Calculated properties

We ran rVV10 on Ge2H12B2N2 (P21/c) (remark: doubtful) and found that its directionally averaged hole effective mass (harmonic mean) is 1.567 mₑ. We ran PBEsol on hexagonal YLiO2 (P6_3/mmc, No. 194) and found that its directionally averaged hole effective mass (harmonic mean) is 1.325 mₑ. We ran r2SCAN on monoclinic Cd3Mg2Se3TeS (Cm, No. 8) and found that its directionally averaged hole effective mass (harmonic mean) is 0.528 mₑ. We ran r2SCAN+D3(BJ)-ATM on C6H11NSe5 (P1) (at 4 GPa) (remark: doubtful) and found that its directionally averaged hole effective mass (harmonic mean) is 2.194 mₑ.